Simulation summary

Crystal, Symmetry, System, Method, Remark, Work function [eV]
Mg₄ZnGa, -, "(110) thin film, about 12 Å thick, with In for the outermost Ga", WC, -, 3.44
CoPt₄, -, "(10-11) thin film, about 7 Å thick ({733} on the underlying cubic axes), with Ni for the outermost Pt", r2SCAN meta-GGA, -, 5.22
(001)-oriented orthorhombic Pt₆Cu₅Sb surface, Immm, 17.8 Å film, HSE03, -, 5.05
(100)-oriented tetragonal Co₂WSi₂ surface, I4/mmm, 5.3 Å film, r2SCAN meta-GGA, -, 4.86
(10-10)-oriented hexagonal HfTiSi surface, P-62m, 12.0 Å film, r2SCAN meta-GGA, -, 3.84
(101)-oriented tetragonal LaSc₅Rh₄ surface, P4/mmm, 12.6 Å film, r2SCAN+SOC, -, 3.47
(110)-oriented tetragonal Zr₄MnRh₃ surface, P4/mmm, 9.1 Å film, r2SCAN+rVV10, -, 4.09
(110)-oriented tetragonal Y₂PtIn surface, P4/mmm, 10.0 Å film, DFT (PBEsol), -, 3.42
HfTi₂VSe₈, -, "point defect P_Se (next to 1 Hf and 2 Ti) in a sheet, 1 in 16", N12, doubtful, 5.16
V5Al3, I-4m2, "(100) surface, 9.2 Å film", HSEsol, -, 4.61
(010)-oriented monoclinic MnOF₂ surface, P2₁/c, 12.3 Å film, DFT (PBEsol), -, 5.93
TiGe, -, "(001) thin film, about 9 Å thick, with Hf for the outermost Ti", HSE06 hybrid DFT, -, 3.64
(110)-oriented orthorhombic Hf₃SiC surface, Cmcm, 6.5 Å film, DFT (PBEsol), -, 3.47
YZn₂Ga, -, "(10-10) thin film, about 7 Å thick (on the ordered crystal's own axes), with Dy for the outermost Y", DFT (PBEsol), "doubtful: the run may have ended in a false, metastable or unconverged electronic or spin state", 3.11
(001)-oriented orthorhombic ZrAg₄ surface, Immm, 21.8 Å film, r2SCAN+SOC, -, 3.43
BaMg2Ag2Ga2, R-3m, "(10-11) surface, 3.9 Å film", HSE06 hybrid DFT, -, 3.56
Ti4TaAl5, P4/mmm, "(110) surface, 7.9 Å film", AM05, -, 3.72
(11-20)-oriented rhombohedral Hf₃RhS₆ surface, R-3, 12.1 Å film, r2SCAN meta-GGA, -, 5.04
(110)-oriented orthorhombic La₂RhSn₄ surface, Amm2, 4.8 Å film, HSE12s, -, 3.45
monoclinic NbMn₂S₆, C2/m, "2D form, 2 layers", r2SCAN+D3(BJ), -, 5.51
(11-20)-oriented hexagonal RuCu surface, P-6m2, 7.8 Å film, SOGGA, -, 4.52
(010)-oriented orthorhombic NbW surface, Amm2, 11.2 Å film, r2SCAN meta-GGA, -, 3.84
HfPd₃, -, "(0001) thin film, about 12 Å thick, with Ag for the outermost Pd", DFT (PBEsol), -, 4.82
MgVN2, R-3m, "(11-20) surface, 5.8 Å film", DFT-LDA, -, 3.42
(10-10)-oriented rhombohedral MgYSc₂Zn₄ surface, R-3m, 6.8 Å film, r2SCAN meta-GGA, -, 3.47
(10-10)-oriented trigonal ordered Ba₀.₅Sr₀.₅ surface, P-3m1, 7.4 Å film, DFT-LDA, -, 2.52
(110)-oriented tetragonal TaAu₅ surface, P4/mmm, 8.2 Å film, HSE06 hybrid DFT, -, 4.71
(100)-oriented orthorhombic IrPdGe₂ surface, Pmn2₁, 10.9 Å film, DFT (PBEsol), -, 4.70
(001)-oriented orthorhombic YNiAl₃ surface, Pnma, 21.1 Å film, HSE06 hybrid DFT, -, 2.94
Ti5Ru4Ga, P4/mmm, "(110) surface, 6.5 Å film", DFT-LDA, -, 4.47
Pt7SnSb2, I4/mmm, "(100) surface, 4.0 Å film", rev-vdW-DF2, -, 5.20
(100)-oriented tetragonal BaNiAuP surface, P4/nmm, 7.7 Å film, DFT (PBEsol), -, 3.47